{"compound": "amorphous oxide with a metal composition of In:Ga:Zn = 3:2:1", "system": "O atom (bonded to 3 In and 1 Zn at 2.01 to 2.26 Å), quenched structure 6, no defects", "method": "HSE06 on r2SCAN geometries", "remark": "such values missed their lab check; a learned potential made the glass", "¹⁷O quadrupole coupling C_Q (eQV_zz/h) [MHz]": 2.83}
{"compound": "amorphous oxide with a metal composition of In:Ga:Zn = 5:1:3", "system": "O atom (bonded to 3 In at 2.04 to 2.10 Å), quenched structure 5, no defects", "method": "r²SCAN", "remark": "such values missed their lab check; a learned potential made the glass", "¹⁷O quadrupole coupling C_Q (eQV_zz/h) [MHz]": 3.98, "η (EFG)": 0.27}
{"compound": "amorphous oxide with a metal composition of In:Ga:Zn = 1:3:2", "system": "O atom (bonded to 1 Ga and 2 Zn; 3.07 Å from the defect) at interstitial H (charge +1; as a hydroxyl; nearest metals Ga at 2.3 Å, Zn at 2.4 Å, Zn at 2.4 Å, Ga at 2.7 Å and Zn at 2.7 Å)", "method": "r²SCAN", "remark": "such values missed their lab check; a learned potential made the glass; the sign means little, as η is near 1", "¹⁷O quadrupole coupling C_Q (eQV_zz/h) [MHz]": 3.08, "η (EFG)": 0.97}
{"compound": "amorphous InGaZnO₄", "system": "O atom (bonded to 2 In and 1 Ga; 3.99 Å from the defect) at interstitial H (charge +1; as a hydroxyl; nearest metals Ga at 2.5 Å, Ga at 2.5 Å, In at 2.8 Å, In at 2.8 Å and Ga at 3.2 Å)", "method": "r²SCAN", "remark": "such values missed their lab check; a learned potential made the glass; includes a lasting rearrangement of the glass", "¹⁷O quadrupole coupling C_Q (eQV_zz/h) [MHz]": 5.28, "η (EFG)": 0.36}
{"compound": "amorphous In-Zn-O with In:Zn = 1:5", "system": "O atom (bonded to 4 Zn; 2.98 Å from the defect) at interstitial H (charge +1; as a hydroxyl; nearest metals Zn at 2.2 Å, Zn at 2.4 Å, Zn at 2.4 Å, Zn at 2.7 Å and In at 2.7 Å)", "method": "LAK on r2SCAN geometries", "remark": "such values missed their lab check; a learned potential made the glass; includes a lasting rearrangement of the glass; the sign means little, as η is near 1", "¹⁷O quadrupole coupling C_Q (eQV_zz/h) [MHz]": -1.24}
{"compound": "amorphous Ga-Zn oxide (Ga:Zn = 5:1)", "system": "O atom (of a hydroxyl; neighbours Ga at 1.99 Å (which has 5 O), Zn at 2.09 Å (5 O); H at 0.974 Å; 0.97 Å from the defect) at interstitial H (charge -1; as a hydroxyl; nearest metals Ga at 2.5 Å, Ga at 2.5 Å, Ga at 2.5 Å, Zn at 2.6 Å and Ga at 3.2 Å)", "method": "r²SCAN", "remark": "such values missed their lab check; a learned potential made the glass; metals trap two of the electrons", "¹⁷O quadrupole coupling C_Q (eQV_zz/h) [MHz]": -5.89, "η (EFG)": 0.72}
{"compound": "amorphous In-Zn-O with In:Zn = 5:1", "system": "O atom (bonded to 3 In; 3.52 Å from the defect) at an O vacancy holding two H (charge +2; as one H on metal and a hydroxyl; the missing O was bonded to 3 In; nearest metals In at 2.0 Å, In at 2.1 Å, In at 2.3 Å, Zn at 3.4 Å and In at 3.6 Å)", "method": "r²SCAN", "remark": "such values missed their lab check; a learned potential made the glass", "¹⁷O quadrupole coupling C_Q (eQV_zz/h) [MHz]": 3.68, "η (EFG)": 0.61}
{"compound": "amorphous oxide with a metal composition of In:Ga:Zn = 1:4:1", "system": "O atom (bonded to 3 Ga at 1.80 to 2.06 Å), quenched structure 7, no defects", "method": "r²SCAN", "remark": "such values missed their lab check; a learned potential made the glass", "¹⁷O quadrupole coupling C_Q (eQV_zz/h) [MHz]": 5.09, "η (EFG)": 0.66}
{"compound": "amorphous oxide with a metal composition of In:Ga:Zn = 4:1:1", "system": "O atom (bonded to 2 In and 1 Ga at 1.84 to 2.13 Å), quenched structure 7, no defects", "method": "HSE06 on r2SCAN geometries", "remark": "such values missed their lab check; a learned potential made the glass", "¹⁷O quadrupole coupling C_Q (eQV_zz/h) [MHz]": 5.68}
{"compound": "amorphous oxide with a metal composition of In:Ga:Zn = 1:3:6", "system": "O atom (bonded to 1 Ga and 3 Zn; 3.90 Å from the defect) at an O vacancy (charge 0; the missing O was bonded to 1 Ga and 3 Zn; nearest metals Ga at 1.4 Å, Zn at 1.7 Å, Zn at 1.8 Å, Zn at 2.5 Å and Zn at 3.5 Å)", "method": "LAK on r2SCAN geometries", "remark": "such values missed their lab check; a learned potential made the glass; the sign means little, as η is near 1", "¹⁷O quadrupole coupling C_Q (eQV_zz/h) [MHz]": -2.69}
{"compound": "amorphous In-Zn oxide (In:Zn = 1:2)", "system": "O atom (bonded to 1 In and 3 Zn at 1.94 to 2.19 Å), defect-free, quenched sample 6", "method": "HSE06 on r2SCAN geometries", "remark": "such values missed their lab check; a learned potential made the glass", "¹⁷O quadrupole coupling C_Q (eQV_zz/h) [MHz]": 2.77}
{"compound": "amorphous In-Ga-O with In:Ga = 1:1", "system": "O atom (bonded to 2 In and 1 Ga; 3.31 Å from the defect) at an O vacancy holding one H (charge +1; as H on metal; the missing O was bonded to 1 In and 2 Ga; nearest metals Ga at 1.9 Å, In at 2.2 Å, Ga at 2.4 Å, Ga at 2.9 Å and Ga at 3.5 Å)", "method": "r²SCAN", "remark": "such values missed their lab check; a learned potential made the glass", "¹⁷O quadrupole coupling C_Q (eQV_zz/h) [MHz]": 4.65, "η (EFG)": 0.58}
{"compound": "amorphous Ga₂O₃", "system": "O atom (bonded to 2 Ga; 3.88 Å from the defect) at interstitial H (charge -1; as H on metal; nearest metals Ga at 1.5 Å, Ga at 2.6 Å, Ga at 3.4 Å, Ga at 3.4 Å and Ga at 3.5 Å)", "method": "LAK on r2SCAN geometries", "remark": "such values missed their lab check; a learned potential made the glass; usually not the lowest form at this charge", "¹⁷O quadrupole coupling C_Q (eQV_zz/h) [MHz]": -6.18}
{"compound": "amorphous In-Ga-O with In:Ga = 1:5", "system": "O atom (bonded to 1 In and 2 Ga; 3.41 Å from the defect) at interstitial H (charge +1; as a hydroxyl; nearest metals Ga at 2.3 Å, Ga at 2.5 Å, Ga at 2.6 Å, Ga at 3.0 Å and Ga at 3.2 Å)", "method": "LAK on r2SCAN geometries", "remark": "such values missed their lab check; a learned potential made the glass", "¹⁷O quadrupole coupling C_Q (eQV_zz/h) [MHz]": 3.85}
{"compound": "amorphous In-Ga-O with In:Ga = 1:2", "system": "O atom (bonded to 2 In and 1 Ga; 3.06 Å from the defect) at interstitial H (charge -1; as a hydroxyl; nearest metals Ga at 2.5 Å, Ga at 2.6 Å, In at 2.6 Å, Ga at 2.8 Å and In at 2.8 Å)", "method": "HSE06 on r2SCAN geometries", "remark": "such values missed their lab check; a learned potential made the glass; metals trap two of the electrons, and in HSE06 such forms are almost never as stable as charge +1; includes a lasting rearrangement of the glass", "¹⁷O quadrupole coupling C_Q (eQV_zz/h) [MHz]": 6.40}
{"compound": "amorphous oxide with a metal composition of In:Ga:Zn = 2:3:1", "system": "O atom (bonded to 3 In at 2.05 to 2.10 Å), quenched structure 3, no defects", "method": "r²SCAN", "remark": "such values missed their lab check; a learned potential made the glass", "¹⁷O quadrupole coupling C_Q (eQV_zz/h) [MHz]": 5.79, "η (EFG)": 0.33}